NaLiZnTe₂ (space group P3m1) | optB86b-vdW | volume per atom 26 Å³ per atom
Zr₃S₂Se₄ (space group R3), at 0.5 gigapascals | vdW-DF3-opt1 | volume per atom 23 Å³ per atom